Calculated properties

DFT (r2SCAN) gives O vacancy near the amorphous La2O3/amorphous SiO2 interface (1.8 Å into the amorphous La2O3 from interface 1) (remark: one site in one model; a metastable level in HSE06; the glass itself may hold the carrier; a lower electronic state wasn't relaxed; a nearby site is lower; a lower state of another sort isn't counted; the same calculation in HSE06 missed its lab check) a (+1/0) charge transition level above the a-La2O3 VBM of 3.47 eV.